Simulation summary

- AlB2-type TaB2 [P6/mmm], -2% biaxial strain in the (11-20) plane: PBEsol cell length a 3.051 angstrom, cell length c 3.215 angstrom, ρ 12.78 g/cm³, mean NN distance 1.955 angstrom, shortest Ta–neighbor distance in the first coordination shell 2.375 angstrom, longest center-to-vertex distance in the Ta coordination polyhedron 2.406 angstrom [expt.: unstrained TaB2 (P6/mmm): density = 12.38 g/cm³; unstrained TaB2 (hexagonal, P6/mmm): a = 3.078 Å]
- quartz (silicon(IV) oxide) [P3₁21, trigonal], +3% (0001) biaxial strain: PBE+D3 strain energy per atom 6.366 meV per atom, mean in-plane normal stress in the tension-positive convention 2.648 GPa